Calculated properties

orthorhombic VCu2 (Cmcm)
functional: OFR2
remark: doubtful: it includes the strain energy of another functional's geometry
energy of formation: 0.15 eV per atom

B-V2O5 (C2/c), N substituting for O (site 1 of 3), 10% N
functional: PBEsol
net spin moment of the cell: 1 μB
largest spin moment on one atom: 0.582 μB

monoclinic Ba6Ni2S3O5 (C2)
functional: PBEsol
net moment: 0.25 μB per atom

SrRhZn, (100) film, around 9 Å in thickness, indices relative to the ordered structure's axes, outermost Rh exchanged for Ru
functional: HSE12s
remark: doubtful
work function: 2.23 eV

monoclinic Sn4Se3STe4 (Cm)
functional: HSEsol
density of states within about 0.4 eV of the Fermi level: 0.175 states/eV per atom

trigonal ZrNb2MoS8 (P3m1), neutral sulfur-site vacancy (site 6 of 8), simulation box of 36 atoms
functional: r2SCAN+rVV10
remark: doubtful: the cells may differ in a second way, such as a distortion that only some of them made, so their differences needn't come from the stated change
density of states within about 0.4 eV of the Fermi level: 0.369 states/eV per atom
spin polarisation near the Fermi level: -17.29 %

Sc4IrCo2 (R-3m), Zn substituting for Co, 1 in 8
functional: r2SCAN
lattice constant a: 4.445 Å
lattice constant c: 21.64 Å
mean distance from the doped site to its 11 nearest neighbours: 2.891 Å
change in volume per atom: 1.651 %

orthorhombic Ti6TaIn5 (Cmmm), (010) surface, 19.7 Å thick film
functional: HSE06
work function: 4.37 eV

tetragonal Cs2NbClI5 (I4mm), fluorine on the chlorine site, 1 of 4 replaced
functional: HSE06
density of states within about 0.4 eV of the Fermi level: 0.325 states/eV per atom

cubic Mg2NiAg (Fm-3m), (110) surface, 4.5 Å thick film
functional: r2SCAN
density of states within about 0.2 eV of the Fermi level: 0.554 states/eV per atom

orthorhombic Pt3Ni4 (Immm)
functional: PBEsol
bulk modulus: 249 GPa

Ru2CuZn9 (P4/mmm)
functional: v2-sregTM
density of states within about 0.4 eV of the Fermi level: 0.409 states/eV per atom

trigonal NaLiTa2S4 (P-3m1), neutral lithium-site vacancy, simulation box of 72 atoms
functional: r2SCAN
remark: doubtful
net spin moment of the cell: 0.498 μB
largest spin moment on one atom: 0.014 μB

monoclinic SnGe3O8 (C2/m), vanadium on the germanium site (site 2 of 2), 1 of 9 replaced
functional: r2SCAN
net spin moment of the cell: 1 μB
largest spin moment on one atom: 0.868 μB

Al2SiSe (I-42d), (110) surface, 10.1 Å film
functional: HSE03
ionization potential: 5.40 eV

tetragonal Pu2Rh2In (P4/mbm)
functional: PBEsol
lattice constant a: 7.415 Å
lattice constant c: 3.667 Å
density: 13.32 g/cm³
mean distance to the nearest neighbour: 2.780 Å
shortest distance between two atoms: 2.758 Å